- pristine NiAl(110), surface Al atom (bonded to 6 Ni and 4 Al, and to Mg of the adsorbate; 0.1 Å below the adsorbate-free surface's top heavy atom) beside intact adsorbed MgCp2, at a coverage of 1.08/nm²: r2SCAN+rVV10 (remark: partly dissociated, with a bond stretched by over 18%) shortest bond length Al-Ni 2.44 Å, longest bond length Al-Ni 2.51 Å, shortest bond length Al-Al 2.82 Å, longest bond length Al-Al 2.92 Å, bond length Al-Mg (to the adsorbate) 2.93 Å